Simulation summary

compound  space group  system  method  remark  result
TaN  P-6m2  Ag impurity, chemical potentials bounded by the elemental phases or spontaneous vacancy formation, competing compounds not considered  RPBE on r2SCAN geometries  the same calculation in r2SCAN missed its lab check  equilibrium activation energy of diffusion by Ta vacancies, from its most stable site (Ta-rich) 5.42 eV; equilibrium activation energy of diffusion by Ta vacancies, from its most stable site (N-rich) 3.53 eV
TaC  Fm-3m  W impurity, chemical potentials bounded by the elemental phases or spontaneous vacancy formation, competing compounds not considered  PBEsol on r2SCAN geometries  the same calculation in r2SCAN missed its lab check  equilibrium activation energy of diffusion by Ta vacancies, from its most stable site (Ta-rich) 8.42 eV; equilibrium activation energy of diffusion by Ta vacancies, from its most stable site (C-rich) 7.99 eV